Calculated properties

Calculations on In₃₂Tl₂Se₁₅S₃₁ (#6) with HSE06 yield a computed band gap with spin-orbit coupling of 1.10 eV, a density of 4.14 g/cm³ and an energy above competing phases of 57 meV/atom. Calculations on Ag5CuV2O8 (P1) with HSE06 yield a computed band gap with spin-orbit coupling of 1.71 eV. With r2SCANh, we obtain for Sn7Ge15IrO44(PO4) (P1) a computed band gap with spin-orbit coupling of 1.49 eV and an energy above competing phases of 92 meV/atom. With B3LYP, we obtain for Rh₁₆B₁₆SO₄₇ (#1) a computed band gap with spin-orbit coupling of 2.51 eV, a density of 5.77 g/cm³ and an energy above competing phases of 42 meV/atom. With HSE06, we obtain for Ta₇MnGd₈O₃₂ (#5) a computed band gap with spin-orbit coupling of 2.17 eV. With HSE06, we obtain for SnP₂N₄ (#35) a computed band gap with spin-orbit coupling of 3.77 eV. Calculations on IrAl₁₆Ga₈In₇O₄₈ (#1) with HSE06 yield a computed band gap with spin-orbit coupling of 2.30 eV, a density of 4.94 g/cm³ and an energy above competing phases of 104 meV/atom. With HSE06, we obtain for Ba₈NiTa₁₆O₈₇P₁₆ (#146) a computed band gap with spin-orbit coupling of 2.00 eV. With HSEsol, we obtain for TcMo₁₁La₁₁SrN₃₆ (#1) a computed band gap with spin-orbit coupling of 2.71 eV, a density of 5.72 g/cm³ and an energy above competing phases of 66 meV/atom. Calculations on Zr₇CuLi₁₃N₁₄ (#143) with HSE06 yield a computed band gap with spin-orbit coupling of 2.59 eV. Calculations on Sn₁₆In₁₅AuO₅₆ (#166) with HSE06 yield a computed band gap with spin-orbit coupling of 1.72 eV. Calculations on InMg₁₁Se₈S₄ (#1) with HSEsol yield a computed band gap with spin-orbit coupling of 1.27 eV and an energy above competing phases of 85 meV/atom. With HSEsol, we obtain for Nb₃Pb₂AgO₁₀ (#8) a computed band gap with spin-orbit coupling of 1.57 eV and a density of 7.33 g/cm³. With HSEsol, we obtain for SnMg₂₆Se₂₇ (#225) a computed band gap with spin-orbit coupling of 2.16 eV, a density of 4.37 g/cm³ and an energy above competing phases of 10 meV/atom. Calculations on PdGe₁₁O₂₄ (#5) with r2SCANh yield a computed band gap with spin-orbit coupling of 3.23 eV. Calculations on Al₁₇CuBa₇Se₃₂ (#1) with HSE06 yield a computed band gap with spin-orbit coupling of 2.75 eV.